Computed values

Q: What does r2SCAN+rVV10 give for the reaction B(CH3)3(g) → B(CH3)2* + CH3* (dissociative adsorption) at two bonded surface atoms (bare Si and bare Si) on otherwise H-covered Si(110) (1.25 nm² cell)?
A: The formed B-Si bond length in the final state (FS) is 2.06 Å and the formed C-Si bond length in the final state (FS) is 1.89 Å.